Calculated properties

C-type yttria, gold at an interstitial site by HSE06 (remark: a lower state may be missing; spin-orbit coupling matters here, and is left out; the carriers may be the host's own; less sure for a partly filled d or f shell; the host's gap may be too narrow; the guest may have taken a host atom's site; this method missed its lab check) => transition level ε(+/-) measured from the VBM 3.54 eV, transition level ε(+/-) measured down from the CBM 2.12 eV
hafnon (hafnium orthosilicate), molybdenum at the hafnium position by HSE06 (remark: less sure for a partly filled d or f shell; the host's gap may be too narrow) => transition level ε(2+/+) measured from the VBM 1.63 eV, transition level ε(2+/+) measured down from the CBM 5.58 eV, transition level ε(+/0) measured from the VBM 2.97 eV, transition level ε(+/0) measured down from the CBM 4.25 eV, transition level ε(0/-) measured from the VBM 4.35 eV, transition level ε(0/-) measured down from the CBM 2.87 eV